First-principles data

Calculations on Zr2TiAu [P4/mmm] (+1.6% biaxial strain in the (100) plane, other dimensions held) with HSE06 yield a density of states within about 0.2 eV of the Fermi level of 0.621 states/eV per atom, a mean Fermi velocity of 2.966 10⁵ m/s, an energy relative to the unstrained cell of 8.655 meV/atom and a mean in-plane stress, positive in tension of 4.175 GPa.
With r²SCAN, we obtain for In5PSb4 [R3m] (+3% biaxial strain in the (0001) plane, other dimensions held) a density of states within about 0.2 eV of the Fermi level of 0.051 states/eV per atom, an energy relative to the unstrained cell of 19.45 meV/atom and a mean in-plane stress, positive in tension of 2.908 GPa.